DFT-r2SCAN predicts that interstitial K in α-quartz SiO2 (P3221) (net spin 0 μB at charge +1 and 1 μB at charge 0) (remark: one charge is never the lowest (negative U); one vibration describes it poorly; such values missed their lab check) has a dimensionless Huang–Rhys coupling constant S for the defect relaxing in charge state +1 from its charge 0 geometry of 140, an effective phonon frequency ħΩ for charge state +1 in the +1/0 configuration coordinate diagram of 22 meV, an effective phonon frequency ħΩ for charge state 0 in the +1/0 configuration coordinate diagram of 23 meV and a photoluminescence linewidth at 0 K for recombination of a valence-band hole with the defect in charge state 0 of 0.67 eV.